Calculated properties

Formula & Symmetry & System & Method & Result & lab value \\
\hline
BaSb & C2/m & - & PET-OMAD-S (machine-learned potential) & Voigt–Reuss–Hill shear modulus 14.78 GPa; E$_{Hill}$ 37.99 GPa; polycrystalline Poisson's ratio ν (Hill average) 0.285; v$_{L}$ (polycrystal) 2.959 km s⁻¹; S-wave velocity of the polycrystalline material 1.622 km s⁻¹; Debye temperature Θ$_{D}$ from the average sound velocity 159.7 K & - \\
Rh$_{5}$W$_{2}$Mo & Amm2 & - & MACE-MPA-0 (machine-learned potential) & Voigt–Reuss–Hill shear modulus 142.1 GPa; E$_{Hill}$ 369.1 GPa; highest Γ-point phonon frequency of the simulation cell 227.9 cm-1; formation energy referenced to the Amm2 phases of Mo$_{3}$Rh$_{5}$ and W$_{3}$Rh$_{5}$ -10.94 meV/atom; polycrystalline Poisson's ratio ν (Hill average) 0.299; v$_{L}$ (polycrystal) 5.972 km s⁻¹ & - \\
BTeF & R3m & - & PET-MAD-S 1.6+D3(BJ) (machine-learned potential) & Voigt–Reuss–Hill shear modulus 23.08 GPa; E$_{Hill}$ 56.15 GPa; C$_{11}$ 131.2 GPa; C$_{12}$ 27.14 GPa; C$_{13}$ 4.50 GPa; C$_{33}$ 32.97 GPa & - \\
LaRuGa5 & P4/mmm & - & DFT (PBEsol) & Voigt–Reuss–Hill shear modulus 55.95 GPa; E$_{Hill}$ 139.6 GPa; C$_{11}$ 175.6 GPa; C$_{12}$ 36.33 GPa; C$_{13}$ 61.59 GPa; C$_{33}$ 160.3 GPa & - \\
NiIrCo$_{3}$ & Cm & - & PET-OMat-S (machine-learned potential) & Voigt–Reuss–Hill shear modulus 99.05 GPa; E$_{Hill}$ 240.3 GPa; highest Γ-point phonon frequency of the simulation cell 235.0 cm-1; formation energy referenced to the I4/m phases of Ir$_{4}$Ni and Co$_{4}$Ni 19.32 meV/atom; polycrystalline Poisson's ratio ν (Hill average) 0.213; v$_{L}$ (polycrystal) 4.724 km s⁻¹ & - \\
Sn$_{2}$NiOsNb$_{2}$ & I$\bar{4}$2d & - & PET-OMat-S (machine-learned potential) & Voigt–Reuss–Hill shear modulus 60.70 GPa; E$_{Hill}$ 161.5 GPa; C$_{11}$ 248.9 GPa; C$_{12}$ 111.9 GPa; C$_{13}$ 115.3 GPa; C$_{33}$ 244.5 GPa & - \\
Au$_{5}$Ta & P$\bar{6}$2m & - & EAM (force field) & Voigt–Reuss–Hill shear modulus 20.63 GPa; E$_{Hill}$ 59.17 GPa; C$_{11}$ 179.3 GPa; C$_{12}$ 149.0 GPa; C$_{13}$ 118.4 GPa; C$_{33}$ 222.8 GPa & - \\
CsCl-type CsI & Pm-3m & at 0.5 GPa & DFT (PBEsol) & Voigt–Reuss–Hill shear modulus 9.23 GPa; E$_{Hill}$ 23.08 GPa; C$_{11}$ 27.89 GPa; C$_{12}$ 9.19 GPa; C$_{44}$ 9.14 GPa & CsI (CsCl type, Pm-3m) at ambient pressure: C11 24.46 GPa (single crystal, 298 K), C12 6.61 GPa (single crystal, 298 K), C44 6.29 GPa (single crystal, 298 K, adiabatic); CsI (Pm-3m) at ambient pressure: shear modulus 7.2 GPa; CsI (cubic, Pm-3m) at ambient pressure: Young's modulus 18 GPa (polycrystal, 293 K) \\